Crystal  Space group  Case  Functional  Remark  Result
bare (111)-oriented copper surface  -  O atom (bonded to S) of intact adsorbed MeSO3H, coverage 1.14 per nm²  RPBE ΔSCF on r2SCAN+rVV10 geometries  not checked against measurements  core-level O 1s binding-energy shift (relative to O bonded to S in gaseous MeSO3H, after adding the adsorbate-free surface's work function) -1.53 eV
fcc-Ir(111)/rs-TaN(111)/fcc-Ir(111) with an Ta-terminated, 3-atomic-layer TaN film  -  listed from the bottom up, matched at 4:3:4 surface cells, strained by up to 0.7%, each crystal's close-packed rows turned from the last one's by 30° then 30°, the two leads aligned  PBEsol  the same calculation in r2SCAN missed its lab check; an idealized interface  W_adh (TaN/upper Ir) 6.30 J/m²
the gas-phase abstraction Ta(CH3)3Cl2 + SiH3 → Ta(CH3)3Cl + SiH3Cl  -  -  ωB97X-D3(BJ)  -  Hirshfeld partial charge on the Ta atom of the first product 0.62 e; Si–Cl internuclear separation for the new bond in the second-listed product 2.05 Å; second-product Mayer bond order for the newly created Si–Cl bond 1.13; Hirshfeld partial charge q(Si) in the second product 0.34 e
amorphous HfO2 with 6.7 OH groups/nm²  -  surface Hf atom (bonded to 6 O, and to N of the adsorbate; 3.2 Å below the adsorbate-free surface's top heavy atom) beside intact adsorbed BuNH2, coverage 0.84 per nm²  PBEsol ΔSCF on r2SCAN+rVV10 geometries  its lab check passed, but had no case like this; one small patch, and a learned potential made the glass; less sure for a transition metal in a compound  Hf 4f7/2 BE shift from the substrate signal 0.18 eV
Al1 Sb1  -  indium-for-aluminum substitution (InAl), neutral, 1e20 defects/cm³  PBEsol (partly with r2SCAN force constants) + T-matrix and Boltzmann transport  the same calculation in r2SCAN missed its lab check  mean inverse phonon lifetime at 0.5 THz from the defect mass difference alone 0.048 ns⁻¹; mean inverse phonon lifetime at 1 THz from the defect mass difference alone 1.6 ns⁻¹; mean inverse phonon lifetime at 1.5 THz from the defect mass difference alone 32 ns⁻¹; mean inverse phonon lifetime at 2 THz from the defect mass difference alone 19 ns⁻¹; mean inverse phonon lifetime at 3 THz from the defect mass difference alone 4.9 ns⁻¹
Si3 W5  I4/mcm, tetragonal  migration of a lattice W atom into a neighboring V_W site, 2.87 Å jump with fractional vector 0.15, 0, -0.5, from the 16k W site to an equivalent one  RPBE + a wind-force scattering model  the same calculation in r2SCAN missed its lab check; its sign is often wrong in transition metals  electron-wind parameter K = ρZ_wind for I ∥ jump vector, counted negative when the wind drives the atom along the electron flow -277 uOhm cm
Ga1 Sn3 Zr5  P63/mcm, hexagonal  r2SCAN structure  r2SCAN + spin-orbit coupling + Boltzmann transport with a constant mean free path  the same calculation in r2SCAN missed its lab check; the mean Hall coefficient's sign depends on the scattering that is assumed; may not be converged; so anisotropic that a polycrystal's value can lie far from the mean  initial slope dρ_H/dB of the ordinary Hall resistivity for B ∥ a at 295 K (negative if electron-like) -0.047 ×10⁻¹⁰ m³/C; low-field ordinary Hall coefficient R_H at 295 K for B ∥ c -0.349 ×10⁻¹⁰ m³/C; ordinary ⟨R_H⟩ (295 K, B → 0, orientation average) -0.148 ×10⁻¹⁰ m³/C
bare Mo(110) versus AlN(0001), with NH2 on three in four of the top Al atoms and NH3 on the rest  -  initial uptake of MoO2Cl2 after the inhibitor acetylacetone (enol) (100 Pa; a layer with a one-molecule gap in each cell wherever it stays), precursor at 10 Pa  transition-state theory on r2SCAN+rVV10 (no better than guessing on published processes)  this method missed its lab check on sticking probabilities; first steps on ideal surfaces, not a film's selectivity; the limits are for a further step that takes 1 s or no time; this approach missed its lab check on selectivity; uptake on AlN is rough; uptake on Mo(110) may be too high  lower limit of log10 r_uptake(Mo(110)) − log10 r_uptake(AlN) at 250 °C 2.1; lower limit of log10 r_uptake(Mo(110)) − log10 r_uptake(AlN) at 400 °C 2.9; lower limit of log10 r_uptake(Mo(110)) − log10 r_uptake(AlN) at 550 °C 3.4; upper end of the range of log10(rate on Mo(110) / rate on AlN) for uptake at 250 °C 5.4; upper end of the range of log10(rate on Mo(110) / rate on AlN) for uptake at 400 °C 5.5; upper end of the range of log10(rate on Mo(110) / rate on AlN) for uptake at 550 °C 5.5